DFT results

otherwise H-passivated Si(110) surface, reaction GeCl2(g) → GeCl2* (addition to dangling bonds; the Ge atom bridges the two sites) at two bonded surface atoms (bare Ge and bare Ge), periodic surface cell, 1.25 nm² by r2SCAN+rVV10 -> difference in zero-point energy between the transition state and the adsorbed state 0.00 eV, zero-point vibrational energy (ZPVE) correction to the TS energy, relative to the separated reactants 0.02 eV, ΔE_ZPE of the product state, referenced to the separated reactants 0.05 eV
β-Ga₂O₃, point defect P_O, charge 0, spin 1/2, on the O site with 3 Ga at a mean 1.91 Å, about Cs symmetry, nucleus: O with 3 Ga at 1.85 to 1.95 Å, 2.83 Å from the atom with the most spin, mean of 2 alike by r2SCAN on HSE06 geometries (remark: this charge is never the stable one; in a test radical the isotropic part was over 25% off the all-electron value) -> Fermi contact hyperfine coupling a_iso of ¹⁷O -36.9 MHz, ¹⁷O axial hyperfine parameter b with A∥ = a + 2b -9.40 MHz